Within PET-MAD-S 1.6+D3(BJ) (machine-learned potential), triclinic C2H5NO2 (space group P1) (at 4 GPa) is found to have an enthalpy relative to the P31 structure of 2.02 meV/atom.

Within r2SCAN, cubic Rb3PoF (space group Pm-3m) is found to have a lattice constant a of 5.590 Å, a density of 4.604 g/cm³ and a mean distance to the nearest neighbour of 3.027 Å.

Within r2SCAN, rhombohedral Zr2Ti5C3N4 (space group R3m) (-1.2% biaxial strain in the (0001) plane) is found to have a density of states within about 0.4 eV of the Fermi level of 0.300 states/eV per atom, an energy relative to the unstrained cell of 5.538 meV/atom and a mean in-plane stress, positive in tension of -6.758 GPa.

tetragonal TiNiZn5 (space group P4/mmm) (+2.4% biaxial strain in the (001) plane) was studied in PBEsol, where its density of states within about 0.2 eV of the Fermi level equals 0.396 states/eV per atom and its mean in-plane stress, positive in tension equals 1.939 GPa.

Within r2SCAN, monoclinic Sc2In2As3F3 (space group C2) (remark: doubtful) is found to have a hole mass (harmonic mean over directions) of 1.272 m_e.

Within optB88-vdW, cubic NbIr3 (space group Pm-3m) is found to have a density of states within about 0.2 eV of the Fermi level of 0.408 states/eV per atom, a mean Fermi velocity of 6.078 10⁵ m/s, a shear modulus (Hill average) of 200.4 GPa, a Young's modulus (Hill average) of 495.9 GPa, an elastic constant C11 of 516.7 GPa and an elastic constant C12 of 213.1 GPa.

rhombohedral Pb4SnS2Se3 (space group R-3m) was studied in PET-OMat-S (machine-learned potential), where its volume equals 28 Å³ per atom.

Within PET-OMat-S (machine-learned potential), monoclinic Na2AuBi3ZrS8 (space group C2/m) is found to have a volume of 25 Å³ per atom.

Within r2SCAN, TiMo4Ge3 (space group I4/mmm) (on the lattice of TiRu4Ge3) is found to have a mean distance to the nearest neighbour of 2.561 Å and a mean distance from the Mo site to its 8 nearest neighbours of 2.612 Å.

tetragonal CaAl2S4 (space group I422) (+0.8% uniaxial strain along [100]) was studied in PBEsol, where its static permittivity equals 12.

Within HSE06, NiAl2B2 (space group P4/mbm) is found to have an energy of formation of -0.2 eV per atom.

Ti2MoRuN4 (space group P-6m2) was studied in r²SCAN-L, where its energy of formation equals -0.8 eV per atom.

Within MACE-MPA-0 (machine-learned potential), AgCu3Al3 (space group I4mm) is found to have an elastic constant C11 of 85.74 GPa, an elastic constant C12 of 104.5 GPa, an elastic constant C13 of 98.45 GPa, an elastic constant C33 of 155.5 GPa and an elastic constant C44 of 67.94 GPa.

rhombohedral NiIn2SnO6 (space group R3) was studied in r²SCAN+rVV10, where its largest spin moment on one atom equals 1.693 μB.

monoclinic ZrPtSSe3 (space group Cm) was studied in HSE06+BSE, where its median energy of the optical transitions equals 3.209 eV.

triclinic Zn2As2O7 (space group P-1) was studied in LDA, where its calculated smallest direct gap equals 2.335 eV.

Within LDA, monoclinic Na3BrI2 (space group Cm) (P1 order) (remark: doubtful: it includes the strain energy of another functional's geometry) is found to have an energy of formation of -1.5 eV per atom.

monoclinic AlGaSSe2 (space group Cm) (Cm order with 71% unlike pairs) was studied in HSEsol, where its calculated band gap equals 2.7 eV.

Within r2SCAN, trigonal Na2ThSb2 (space group P-3m1) (+0.75% shear strain between [1-100] and [11-20]) (remark: doubtful) is found to have a hole mass (harmonic mean over directions) of 0.414 m_e.

cubic MgScRhPt (space group F-43m) was studied in HSE06, where its lowest optical phonon at the zone centre (negative if imaginary) equals 139.0 cm⁻¹.

Within PBEsol, orthorhombic Ge2N2O (space group Cmc2_1) (+2% uniaxial strain along [010], other dimensions held) is found to have a mean distance to the nearest neighbour of 1.792 Å, a shortest distance from Ge to its first shell of neighbours of 1.768 Å and a longest distance from Ge to its first shell of neighbours of 1.844 Å.

Within PBEsol, Fe2CrCSn (space group P4/mmm) is found to have a lowest optical phonon at the zone centre (negative if imaginary) of 100.2 cm⁻¹.

Within HSE06, hexagonal Mn4AuC2As (space group P-6m2) (remark: doubtful) is found to have a volume of 13 Å³ per atom.

NaGaS2 (space group I-42d) (on the lattice of AgGaS2) was studied in PBEsol (remark: doubtful), where its hole mass (harmonic mean over directions) equals 0.733 m_e.